DFT results

- double perovskite Ba2O6OsY, (110) surface, 11.8 Å thin film: r²SCAN (remark: not the ground state) work function 3.36 eV